DFT results

TM gives HfZr2Ru3Fe3Si3 [Imm2] an alloy formation enthalpy from the F-43m parent compounds ZrRuFeSi and HfRuFeSi of 0.007 meV/atom.